Within harmonic transition-state theory on r²SCAN+rVV10//rev-vdW-DF2, the reaction Ir(CH2CHCHCH2)(Cp)* → Ir(cyclo[CCHCHCHCH])(CH2CHCHCH2)* + H* on Ir(111) precovered with 5.6 NH per nm² (periodic surface cell of 1.61 square nanometres) (remark: the same calculation in rev-vdW-DF2 missed its lab check on clean surfaces' barriers; the layer rearranges into a lower form than its reference; the layer has a lower arrangement that the search missed; counts from the reactant's rearranged layer; the top may be too high, as its layer is in a higher form than the reactant's; the search may have missed a lower arrangement of the layer; may be too fast, as any rise to the separated fragments isn't counted) is found to have a log10 of the forward rate constant in s⁻¹ (200 °C) of 8.5, a log10 of the forward rate constant in s⁻¹ (300 °C) of 9.2 and a log10 of the forward rate constant in s⁻¹ (400 °C) of 9.6.
the reaction Ru(Me-amd)2(CO)2* → Ru(Me-amd)2(CO)* + CO* on Ru(0001) precovered with 3.8 NH per nm² (1.59 nm² cell, Me-amd: N,N'-dimethylacetamidinate) was studied in harmonic transition-state theory on r²SCAN+rVV10//rev-vdW-DF2 (remark: the same calculation in rev-vdW-DF2 missed its lab check on clean surfaces' barriers; may be too fast, as any rise to the separated fragments isn't counted), where its log10 of the forward rate constant in s⁻¹ (200 °C) equals 9.7, its log10 of the forward rate constant in s⁻¹ (300 °C) equals 10.3, its log10 of the forward rate constant in s⁻¹ (400 °C) equals 10.8 and its log10 of the reaction probability per collision from the gas (300 °C, if the layer doesn't block it) equals 0.0.
the Rh(hfac)(CO)₂* → Rh(CF₃C(O)CC(CF₃)O)(CO)₂* + H* step on a rhodium(211) surface precovered with 5.6 CH₃ per nm² (1.78 nm² cell, hfac: hexafluoroacetylacetonate) was studied in harmonic transition-state theory on r²SCAN+rVV10//rev-vdW-DF2 (remark: the same calculation in rev-vdW-DF2 missed its lab check on clean surfaces' barriers; the slab's lower magnetic state isn't used; may be too fast, as any rise to the separated fragments isn't counted), where its log10 of the forward rate constant in s⁻¹ (200 °C) equals 4.2, its log10 of the forward rate constant in s⁻¹ (300 °C) equals 5.6, its log10 of the forward rate constant in s⁻¹ (400 °C) equals 6.6 and its log10 of the reaction probability per collision from the gas (300 °C, if the layer doesn't block it) equals 0.0.
the elementary step CH₃CH₂I* → C₂H₅* + I* on Br-covered Mo(110) with 5.3 preadsorbed Br atoms per nm² (periodic surface cell of 1.12 square nanometres) was studied in harmonic transition-state theory on r²SCAN+rVV10//rev-vdW-DF2 (remark: the same calculation in rev-vdW-DF2 missed its lab check on clean surfaces' barriers; the layer rearranges into a higher form than its reference, and a lower one may exist), where its log10 of the forward rate constant in s⁻¹ (200 °C) equals 7.4, its log10 of the forward rate constant in s⁻¹ (300 °C) equals 8.3, its log10 of the forward rate constant in s⁻¹ (400 °C) equals 9.0 and its log10 of the backward rate constant in s⁻¹ (300 °C, per site at unit coverages) equals -3.4.
Within harmonic transition-state theory on optB88-vdW//rev-vdW-DF2, the reaction AlH(iPr-amd)* → Al(iPr-amd)* + H* on Al/Cu-terminated θ-CuAl2(101) (iPr-amd: N,N'-diisopropylacetamidinate) (remark: the same calculation in rev-vdW-DF2 missed its lab check on barriers) is found to have a log10 of the forward rate constant in s⁻¹ (200 °C) of 9.2, a log10 of the forward rate constant in s⁻¹ (300 °C) of 9.9, a log10 of the forward rate constant in s⁻¹ (400 °C) of 10.4 and a log10 of the backward rate constant in s⁻¹ (300 °C, per site at unit coverages) of 10.4.
the surface reaction MoCl₅* → MoCl₄* + Cl* on silicon-terminated tetragonal MoSi₂(112) precovered with 6.5 CH₃/nm² (periodic surface cell of 1.24 square nanometres) was studied in harmonic transition-state theory on RPBE//rev-vdW-DF2 (remark: the surface itself rearranges; includes a transfer of charge that depends on the cell, and is probably overstated; it may split as it lands; the layer has a lower arrangement that the search missed; may include a further rebuilding of the surface; may be too fast, as any rise to the separated fragments isn't counted), where its log10 of the forward rate constant in s⁻¹ (200 °C) equals 4.9, its log10 of the forward rate constant in s⁻¹ (300 °C) equals 6.3 and its log10 of the forward rate constant in s⁻¹ (400 °C) equals 7.2.
the reaction AlCl3* → AlCl2* + Cl* on Al/Ni-terminated NiAl(110) precovered with 8.5 CO per nm² (0.94 nm² cell) was studied in harmonic transition-state theory on RPBE//rev-vdW-DF2 (remark: the barrier may be too high, as the path starts above the reactants' lowest state; the saddle has no imaginary mode on a rigid slab; may be too fast, as any rise to the separated fragments isn't counted; the reactant is unbound in this method, so this means little), where its log10 of the forward rate constant in s⁻¹ (200 °C) equals 4.9, its log10 of the forward rate constant in s⁻¹ (300 °C) equals 6.1 and its log10 of the forward rate constant in s⁻¹ (400 °C) equals 7.0.
Within harmonic transition-state theory on RPBE//rev-vdW-DF2, the reaction RuH2(PF3)4* → RuH2(PF3)3* + PF3* on Al-terminated RuAl(100) precovered with 14.9 Al per nm² (1.61 nm² cell) (remark: the layer is metastable; may be too fast, as any rise to the separated fragments isn't counted; the reactant is unbound in this method, so this means little) is found to have a log10 of the forward rate constant in s⁻¹ (200 °C) of 7.1, a log10 of the forward rate constant in s⁻¹ (300 °C) of 8.3 and a log10 of the forward rate constant in s⁻¹ (400 °C) of 9.1.
Within harmonic transition-state theory on RPBE//rev-vdW-DF2, the reaction SiFI2* → SiI2* + F* on Si-terminated Mo5Si3(110) is found to have a log10 of the forward rate constant in s⁻¹ (200 °C) of 9.7, a log10 of the forward rate constant in s⁻¹ (300 °C) of 10.2, a log10 of the forward rate constant in s⁻¹ (400 °C) of 10.5 and a log10 of the backward rate constant in s⁻¹ (300 °C, per site at unit coverages) of 6.0.